{"formula": "Sr2CoN", "sg": "P4/mmm, no. 123", "xc": "r2SCAN+rVV10", "average partial charge on strontium by Bader partitioning [e]": 1.11, "average partial charge on cobalt by Bader partitioning [e]": -0.63, "average partial charge on nitrogen by Bader partitioning [e]": -1.58}
{"formula": "Mg5Ag3In", "sg": "P63/mcm, no. 193", "xc": "r²SCAN", "average partial charge on magnesium by Bader partitioning [e]": 1.49, "average partial charge on silver by Bader partitioning [e]": -2.30, "average partial charge on indium by Bader partitioning [e]": -0.53}
{"formula": "Ca4Ti4O11", "sg": "Pm", "xc": "r2SCAN+U", "average partial charge on calcium by Bader partitioning [e]": 1.58, "average partial charge on titanium by Bader partitioning [e]": 2.13, "average partial charge on oxygen by Bader partitioning [e]": -1.35}
{"formula": "Ba2RhPt", "sg": "R3m, no. 160", "xc": "r2SCAN+rVV10", "average partial charge on barium by Bader partitioning [e]": 0.92, "average partial charge on rhodium by Bader partitioning [e]": -0.72, "average partial charge on platinum by Bader partitioning [e]": -1.12}